Task: estimate the r²SCAN+rVV10 result for the reaction MoCl5 → MoCl4* + Cl* (opening one of the surface's Si-O bonds) on α-cristobalite SiO2(101) with 4.9 Cl per nm² (1.63 nm² cell) (remark: not checked against measurements).
Answer: reaction energy to the adsorbed products, relative to the separated reactants 1.44 eV

Q: What does transition-state theory on rev-vdW-DF2//r²SCAN+rVV10 give for the reaction Ru(tmm)(CO)3 → Ru(tmm)(CO)2* + CO* (Ru(tmm)(CO)3 = tricarbonyl(trimethylenemethane)ruthenium) at a full inhibitor layer of iodoethane (bound by EtI → C2H5* + I*; 1.7 per nm²) on clean TiN(100) surface (1.78 nm² periodic slab, gas held at 10 Pa) (remark: not checked against measurements; an unconfirmed saddle; its electronic state is in doubt; the product can fall back, so it assumes a further step that takes 1 s; with estimated vibrations)?
A: The log₁₀ of the net reaction rate per surface site (s⁻¹) at 150 °C, side reactions ignored is -2.8, the log₁₀ of the net reaction rate per surface site (s⁻¹) at 250 °C, side reactions ignored is -3.0 and the log₁₀ of the net reaction rate per surface site (s⁻¹) at 350 °C, side reactions ignored is -4.5.

Q: What does r²SCAN+rVV10 give for the reaction MoO2Cl2 → MoO2Cl* + Cl* at a full inhibitor layer of butanethiol (bound by BuSH → C4H9S* + ½ H2; 7.0 per nm²), less one molecule per cell, on clean Rh(111) (0.99 nm² of surface per supercell) (remark: r2SCAN+rVV10's magnetism here may be an artefact; the reference layer relaxed to a lower form)?
A: The q<sub>B</sub>(reacting Mo, TS) from Bader charge analysis is 2.11 e and the q<sub>B</sub>(reacting Cl, TS) from Bader charge analysis is -0.44 e.

Q: What does rev-vdW-DF2//r²SCAN+rVV10 give for the reaction C8H20NSi* + H2 → SiMe2(nBu)(NMe2) + H* at a full inhibitor layer of butyl(dimethylamino)dimethylsilane (bound by SiMe2(nBu)(NMe2) → SiC8H20N* + ½ H2; 2.0 per nm²) on bare W(110) (1.48 nm² cell) (remark: r2SCAN+rVV10 missed its lab check on layers' densities and losses)?
A: The reaction energy to the adsorbed products, relative to the separated reactants is -0.33 eV, the ΔE<sub>rxn</sub> (separated reactants → separated products) is 0.37 eV and the gaseous product desorption energy is 0.70 eV.

Q: What does transition-state theory on HSE06-D3(BJ)//r²SCAN+rVV10 give for the reaction Ru(tmm)(CO)3 → Ru(tmm)(CO)2* + CO (Ru(tmm)(CO)3 = tricarbonyl(trimethylenemethane)ruthenium) at a full inhibitor layer of (dimethylamino)trimethylsilane (bound by SiMe3(NMe2) + H* → SiC3H9* + C2H7N; 3.1 per nm²), less one molecule per cell, on m-HfO<sub>2</sub>(-111) with surface hydroxyls present as bridging OH (2.3 nm⁻²) and terminal OH (2.3 nm⁻²) (1.31 nm² periodic slab, gas held at 10 Pa) (remark: not checked against measurements; the reference layer relaxed to a lower form; with estimated vibrations)?
A: The log₁₀ of the net reaction rate per surface site (s⁻¹) at 150 °C, side reactions ignored is -24.8, the log₁₀ of the net reaction rate per surface site (s⁻¹) at 250 °C, side reactions ignored is -20.3 and the log₁₀ of the net reaction rate per surface site (s⁻¹) at 350 °C, side reactions ignored is -17.1.

Q: What does transition-state theory on optB88-vdW//r²SCAN+rVV10 give for the reaction HfCp(NMe2)3 → Hf(C5H5)(NMe2)2* + NMe2* (HfCp(NMe2)3 = (cyclopentadienyl)tris(dimethylamido)hafnium) at a full inhibitor layer of thiophene (bound by thiophene → C4H3S* + ½ H2; 4.7 per nm²), less one molecule per cell, on bare Cu(111) (1.48 nm² cell, gas at 10 Pa) (remark: not checked against measurements; a surface atom is drawn up, over an unknown barrier; an unconfirmed saddle; the inhibitors move aside, over an unknown barrier; the product can fall back, so it assumes a further step that takes 1 s; with estimated vibrations)?
A: The log₁₀ of the net reaction rate per surface site (s⁻¹) at 150 °C, side reactions ignored is -27.2, the log₁₀ of the net reaction rate per surface site (s⁻¹) at 250 °C, side reactions ignored is -25.3 and the log₁₀ of the net reaction rate per surface site (s⁻¹) at 350 °C, side reactions ignored is -23.9.

Task: estimate the r²SCAN+rVV10 result for the reaction Ge-H* + RuO4 → Ge-(RuO4·H)* on (2×1)-reconstructed Si<sub>0.5</sub>Ge<sub>0.5</sub>(100) with each dimer atom capped by one H (1.22 nm² of surface per supercell) (remark: not checked against measurements; one random arrangement of the alloy).
Answer: energy of the adsorbed products relative to the separated reactants, with surface annealing -2.47 eV

Q: What does r²SCAN+rVV10 give for the reaction C8H20NSi* + H2O → SiMe2(nBu)(NMe2) + OH* at a full inhibitor layer of butyl(dimethylamino)dimethylsilane (bound by SiMe2(nBu)(NMe2) → SiC8H20N* + ½ H2; 1.9 per nm²) on clean Ru(0001) (1.57 nm² of surface per supercell)?
A: The ΔE<sub>ZPE</sub> of the transition state with respect to the isolated reactants is -0.06 eV.

Q: What does rev-vdW-DF2//r²SCAN+rVV10 give for an inhibitor layer of (dimethylamino)trimethylsilane (bound by SiMe3(NMe2) → SiC4H12N* + CH3*) on bare WC(0001), ending in W (0.88 nm² cell) (remark: r2SCAN+rVV10 missed its lab check on layers' densities and losses; another form of the layer is likelier; sensitive to the site; this form may be reached only by further steps)?
A: The mean reaction energy of the molecules added between 0 and 1.1 per nm² is -3.17 eV.

Q: What does rev-vdW-DF2//r²SCAN+rVV10 give for the reaction N-H* + Ru(PhEt)(Et-chd) → N-Ru(Et-chd)(PhEt·H)* (Ru(PhEt)(Et-chd) = (1-ethyl-1,4-cyclohexadiene)(ethylbenzene)ruthenium) on a-Si<sub>3</sub>N<sub>4</sub> with 4.3 F/nm² and 4.3 NH/nm² (1.16 nm² of surface per supercell) (remark: not checked against measurements; its edge-sharing tetrahedra may be unusually reactive; one patch of a glass that a learned potential made; the slab has a lower form)?
A: The energy of the adsorbed products relative to the separated reactants, with surface annealing is 0.04 eV.

Task: estimate the RPBE//r²SCAN+rVV10 result for the reaction N-H* + SiMe3(NMe2) → N-SiMe3* + HNMe2 (SiMe3(NMe2) = (dimethylamino)trimethylsilane) on theta-TaN(0001), NH-terminated, with NH filling all sites of the next N layer (0.89 nm² of surface per supercell) (remark: not checked against measurements; a structure isn't fully relaxed; its electronic state is in doubt).
Answer: reaction energy to the adsorbed products, relative to the separated reactants 0.90 eV, ΔE<sub>rxn</sub> (separated reactants → separated products) 0.60 eV and gaseous product desorption energy -0.30 eV

Q: What does transition-state theory on optB88-vdW//r²SCAN+rVV10 give for the reaction MoF6 → MoF4* + F* + F* at a full inhibitor layer of butanal (bound by butanal → C4H7O* + ½ H2; 5.9 per nm²) on clean Mo(110) (1.54 nm² periodic slab, gas held at 10 Pa) (remark: not checked against measurements; each molecule is taken to wait as the bound ion; from a constrained structure, not a true saddle; the adsorbed precursor is ionized, so this holds only at about one per cell; the inhibitors move aside, over an unknown barrier; the top may be a constrained point on the way into the layer; with estimated vibrations)?
A: The Arrhenius activation energy E<sub>a</sub> with the adsorbed state as initial state, T = 400 °C is 1.99 eV and the log10 of the forward rate constant from the adsorbed state (s⁻¹) at 400 °C is -2.7.

Q: What does rev-vdW-DF2//r²SCAN+rVV10 give for the reaction Hf(NEtMe)4 → Hf(NEtMe)3* + NEtMe* (with further changes of bonds; Hf(NEtMe)4 = tetrakis(ethylmethylamido)hafnium) on hydroxylated w-ZnO(0001) with 5.6 bridging OH nm⁻² (1.08 nm² of surface per supercell) (remark: r2SCAN+rVV10 missed its lab check on barriers; crowded by its periodic images; the polar slab has an unscreened field)?
A: The transition-state level, with the zero of energy at the separated reactants is -2.12 eV.

Q: What does transition-state theory on r²SCAN+rVV10 (no better than guessing on published processes) give for the initial uptake of tetrakis(ethylmethylamido)hafnium with no inhibitor on H-terminated Si(110) with every top Si atom bearing one H, relative to amorphous SiO<sub>2</sub> carrying 4.1 OH per nm² (under 10 Pa of precursor) (remark: this method missed its lab check on sticking probabilities; first steps on ideal surfaces, not a film's selectivity; one patch of a glass that a learned potential made; the slab has a lower form; this approach missed its lab check on selectivity; uptake on H-terminated Si(110) may be too high; uptake on SiO2 may be too high)?
A: The log10 of the uptake rate on Si(110):H relative to that on SiO<sub>2</sub>, 150 °C is -7.8, the log10 of the uptake rate on Si(110):H relative to that on SiO<sub>2</sub>, 250 °C is -7.6 and the log10 of the uptake rate on Si(110):H relative to that on SiO<sub>2</sub>, 350 °C is -7.4.